Simulation summary

According to DFT (r2SCAN), SrSeO3 (space group P21/m) has a percentage change in lattice constant a for a volume change of 1% of 0.23, a Δb/b (%) per 1% ΔV/V of 0.33 and an axial strain ε_c (%) at a volume strain of 1% of 0.53.

According to DFT (r2SCAN), ZrSi2 (zirconium disilicide) (space group Pnma, #62) has a percentage change in lattice constant a for a volume change of 1% of 0.45, a Δb/b (%) per 1% ΔV/V of 0.20 and an axial strain ε_c (%) at a volume strain of 1% of 0.35.

At the DFT (r2SCAN) level, PtTiSi (space group Pnma, #62) shows a percentage change in lattice constant a for a volume change of 1% of 0.39, a Δb/b (%) per 1% ΔV/V of 0.34 and an axial strain ε_c (%) at a volume strain of 1% of 0.27.

At the r2SCAN+rVV10 level, BPS4 (space group I222) shows a percentage change in lattice constant a for a volume change of 1% of 0.06, a Δb/b (%) per 1% ΔV/V of 0.52 and an axial strain ε_c (%) at a volume strain of 1% of 0.42.

According to r2SCAN+rVV10, MoSeS (molybdenum sulfoselenide) (space group P-6m2, #187) has a percentage change in lattice constant a for a volume change of 1% of 0.12 and an axial strain ε_c (%) at a volume strain of 1% of 0.76.

At the DFT (r2SCAN) level, IrY2O6 (space group P21/c, #14) shows a percentage change in lattice constant a for a volume change of 1% of 0.41, a Δb/b (%) per 1% ΔV/V of -0.30 and an axial strain ε_c (%) at a volume strain of 1% of 0.58.

At the DFT (r2SCAN) level, Co2FeB (space group Pnma, #62) shows a percentage change in lattice constant a for a volume change of 1% of 0.40, a Δb/b (%) per 1% ΔV/V of 0.27 and an axial strain ε_c (%) at a volume strain of 1% of 0.33.

At the DFT (r2SCAN) level, Ga2NiZr6 (space group P-62m, #189) shows a percentage change in lattice constant a for a volume change of 1% of 0.32 and an axial strain ε_c (%) at a volume strain of 1% of 0.36.

According to DFT (r2SCAN), Ag2MgGeS4 (space group I-4) has a percentage change in lattice constant a for a volume change of 1% of 0.32 and an axial strain ε_c (%) at a volume strain of 1% of 0.35.

According to DFT (r2SCAN), Ag2Ba2SeSF2 (space group P4mm, #99) has a percentage change in lattice constant a for a volume change of 1% of 0.26 and an axial strain ε_c (%) at a volume strain of 1% of 0.48.

At the DFT (r2SCAN) level, BaFe2As2 (barium iron arsenide) (space group I4/mmm, #139) (remark: In frozen waves, with the same functional and other k-points, the mode nearest to the one at 110 cm⁻¹ lies at 94, so that frequency is doubtful) shows a percentage change in lattice constant a for a volume change of 1% of 0.30 and an axial strain ε_c (%) at a volume strain of 1% of 0.39.

According to DFT (r2SCAN), Al2FeB2 (space group P4/mbm, #127) has a percentage change in lattice constant a for a volume change of 1% of 0.29 and an axial strain ε_c (%) at a volume strain of 1% of 0.41.